Task: estimate the transition-state theory on rev-vdW-DF2//r2SCAN+rVV10 (no better than guessing on published processes) result for the initial uptake of tricarbonyl(trimethylenemethane)ruthenium after the inhibitor (dimethylamino)trimethylsilane (100 Pa; a layer with a one-molecule gap in each cell wherever it stays) on model W native-oxide surface (amorphous WO3, 4.1 OH sites/nm²) with respect to amorphous SiO2 (4.1 OH sites/nm²) (10 Pa precursor partial pressure) (remark: this method missed its lab check on sticking probabilities; first steps on ideal surfaces, not a film's selectivity; one patch of a glass that a learned potential made; the reference surface relaxed to a lower form; the slab has a lower form; this approach missed its lab check on selectivity; uptake on SiO2 is rough; uptake on oxidised W is rough).
Answer: log10(rate on oxidised W / rate on SiO2) at 150 °C 2.4